At the r2SCAN level, BaCaPt2Sn4 (Amm2) shows a formation enthalpy of -0.76 eV per atom.

According to r²SCAN+rVV10, RbGaCl3 (P21/c) has a formation enthalpy of -1.76 eV per atom.

According to r2SCAN, FePd (iron palladium) (P4/nmm) has a formation enthalpy of -0.12 eV per atom.

At the r2SCAN level, CePt5 (P6/mmm) shows a formation enthalpy of -0.79 eV per atom.